DFT results

According to transition-state theory on ωB97M-V//r2SCAN+rVV10, HfCl4 adsorbed on a full inhibitor layer of 2,2,6,6-tetramethyl-3,5-heptanedione (enol) (bound by Hthd + OH* → C11H19O2* + H2O; 1.4 per nm²) on a-SiO₂ slab with 4.1 surface OH per nm² (supercell area of 1.45 nm²) (remark: not checked against measurements; one patch of a glass that a learned potential made; the reference layer relaxed to a lower form; the slab has a lower form; with estimated vibrations) has an Arrhenius parameter E_a of molecular desorption at 250 °C of 1.12 eV, a log10(k_des/s⁻¹) for molecular desorption at 150 °C of 4.9, a log10(k_des/s⁻¹) for molecular desorption at 250 °C of 7.4 and a log10(k_des/s⁻¹) for molecular desorption at 350 °C of 9.2.
At the transition-state theory on optB88-vdW//r2SCAN+rVV10 level, H2 adsorbed on amorphous Si3N4 with 4.3 NH2 and 4.3 NH per nm², carrying the product of N-H* + Ru(C6H6)(chd) → N-Ru(C6H6)(chd·H)* (supercell area of 1.16 nm²) (remark: not checked against measurements; one patch of a glass that a learned potential made; the precursor's own reaction is doubtful; the slab has a lower form) shows an Arrhenius parameter E_a of molecular desorption at 250 °C of 0.08 eV, a log10(k_des/s⁻¹) for molecular desorption at 150 °C of 12.0, a log10(k_des/s⁻¹) for molecular desorption at 250 °C of 12.2, a log10(k_des/s⁻¹) for molecular desorption at 350 °C of 12.3 and a log10(k_des/s⁻¹) for molecular desorption at 450 °C of 12.4.
At the transition-state theory on rev-vdW-DF2//r2SCAN+rVV10 level, (cyclopentadienyl)tris(dimethylamido)hafnium adsorbed on a full inhibitor layer of pyridine (bound by pyridine → pyridine*; 2.5 per nm²), less one molecule per cell, on bare Ru(0001) (1.57 nm² cell) (remark: not checked against measurements; with estimated vibrations) shows an Arrhenius parameter E_a of molecular desorption at 250 °C of 1.76 eV, a log10(k_des/s⁻¹) for molecular desorption at 150 °C of 2.9, a log10(k_des/s⁻¹) for molecular desorption at 250 °C of 6.9 and a log10(k_des/s⁻¹) for molecular desorption at 350 °C of 9.6.